First-principles data

Pt(CH3C(O)CHC(CH2)O) adsorbed on Pt(111) by rev-vdW-DF2 → nearest-neighbour distance from adsorbate Pt to surface Pt 2.53 Å, nearest-neighbour C_ads–Pt_surf distance 2.11 Å, longest C–C bond in the adsorbed species 1.50 Å, longest Pt-O bond length in the adsorbate 2.16 Å, longest C-O bond length in the adsorbate 1.27 Å